When the C-H pair (C_{Ge}–H_{i}) in diamond-cubic Ge (at the measured lattice, charge 0, spin 1/2, about C3v symmetry, nucleus: Ge with 4 Ge at 2.44 to 2.45 Å, 5.98 Å from the atom with the most spin, mean of 3 alike) is calculated with HSE06 (remark: the isotropic part lacks core polarization), the smallest-magnitude principal value of the ⁷³Ge hyperfine tensor is -9.61 MHz, the ⁷³Ge hyperfine principal value A_2 (ordered by magnitude) is -9.87 MHz and the ⁷³Ge A-tensor eigenvalue of largest magnitude is -13.3 MHz. When Rh on Ge's site in rutile GeO2 (space group P42/mnm) (charge +1, spin 1, about D2h symmetry, nucleus: Ge with 6 O at 1.85 to 1.90 Å, 3.47 Å from the atom with the most spin, mean of 4 alike) is calculated with HSE06 (remark: the isotropic part lacks core polarization), the smallest-magnitude principal value of the ⁷³Ge hyperfine tensor is 1.00 MHz, the ⁷³Ge hyperfine principal value A_2 (ordered by magnitude) is 1.21 MHz and the ⁷³Ge A-tensor eigenvalue of largest magnitude is 1.25 MHz.